Simulation summary

PBEsol+D3(BJ) predicts that a neutral Ga antisite on the As site in CuPt-ordered GaP0.5As0.5 (28-atom simulation cell, with respect to the elemental phases) has an energy of formation of 2.23 eV.